{"formula": "NH* → H* + N* on Ru(0001)", "xc": "RPBE//rev-vdW-DF2", "barrier height from the adsorbed reactant to the transition state [eV]": 1.09}